Simulation summary

the gas-phase reaction Co(dmp)3 → Co(dmp)2 + dmp (dmp: 3-dimethylaminopropyl) was studied in a collision-limit estimate on PBE0-D3(BJ) (remark: not checked against measurements; a ground state's spin is unsure; at the collision or kT/h limit), where its maximum possible log10 k∞ at 400 °C, k∞ in s⁻¹ equals 13.1.
Ga on Si's site next to interstitial C in diamond cubic Si (space group Fd-3m) (net spin 0 μB at charge +1 and 1 μB at charge 0, in a metastable form at charge 0) was studied in HISS (remark: it has rearranged away from the named sites; this method missed its lab check), where its ε(+/0) − Ev equals 1.14 eV and its Ec − ε(+/0) equals 0.28 eV.